Calculated properties

We ran HISS on a Ga-site vacancy close to the Al₂O₃/In₀.₅Ga₀.₅As(110) interface (depth 1.0 Å into In₀.₅Ga₀.₅As from interface 1 (top In₀.₅Ga₀.₅As(110)/Al₂O₃ interface), bonded to 3 As and 1 O) (remark: one site in one model; one charge is only metastable; the defect moves or rebonds away from this site; includes a wider rearrangement of the stack; not converged with the cell's size; the same calculation in HSE06 missed its lab check) and found that its Et − Ev (+3/+2), In₀.₅Ga₀.₅As is -0.03 eV, its Et − Ev (+3/+1), In₀.₅Ga₀.₅As is -0.05 eV and its Et − Ev (+2/+1), In₀.₅Ga₀.₅As is -0.07 eV.